At the r2SCAN level, AlIr2Ca2 (C2/c) shows a single-crystal elastic constant C44 of 37.4 GPa, a single-crystal elastic constant C55 of 45.0 GPa, a single-crystal elastic constant C66 of 41.8 GPa, a single-crystal elastic constant C15 of -21.0 GPa, a single-crystal elastic constant C25 of -1.7 GPa and a single-crystal elastic constant C35 of -5.4 GPa.

According to r2SCAN, rubidium tellurite (P-3) has a shortest Te–O distance of 1.86 Å and a shortest Rb–O distance of 2.84 Å.

At the r2SCAN+U level, FeZnRb2Cs4O5 (Cm) shows an E_above_hull of 4 meV/atom and a calculated density of 4.75 g/cm3.

According to r2SCAN, LaIr2Sn2 (P4/nmm) (remark: metallic, and in good metals electrons carry most of the heat) has a K/G of 3.56, a longitudinal sound velocity of 4.05 km s⁻¹, a transverse elastic wave velocity vt of 1.83 km s⁻¹, a Debye velocity of 2.06 km s⁻¹, a Debye temp. of 219 K and a theoretical minimum κL of 0.55 W/(m K).

At the r2SCAN level, CuPd4Sr2As3 (P-4m2) shows a single-crystal elastic constant C11 of 149 GPa, a single-crystal elastic constant C12 of 45.9 GPa, a single-crystal elastic constant C13 of 88.7 GPa, a single-crystal elastic constant C33 of 140 GPa, a single-crystal elastic constant C44 of 34.1 GPa and a single-crystal elastic constant C66 of 17.8 GPa.

At the r2SCAN level, PtCoFe2 (P4/mmm) shows an imaginary part of the interband dielectric function at 0.5 eV of 47, an imaginary part of the interband dielectric function at 0.75 eV of 66, an imaginary part of the interband dielectric function at 1 eV of 62, an imaginary part of the interband dielectric function at 1.25 eV of 44, an imaginary part of the interband dielectric function at 1.5 eV of 38 and an imaginary part of the interband dielectric function at 2 eV of 33.

According to HSE06, ordered K0.5Li0.5PaS3 (R3) has a calculated minimum vertical gap between the valence and conduction bands of 2.53 eV, a calculated energy gap including spin-orbit interaction of 2.29 eV and a calculated SOC-corrected minimum direct gap of 2.29 eV.

At the r2SCAN level, PbAgEr (P-62m) shows an incompressibility of 76 GPa.